* tetragonal AgAuCdSiS4 [#82]: PBEsol (remark: doubtful: the cell and its end members may not have kept one structure) E_mix (ref. Ag2CdSiS4 and Au2CdSiS4, both I-42m) -0.283 meV atom⁻¹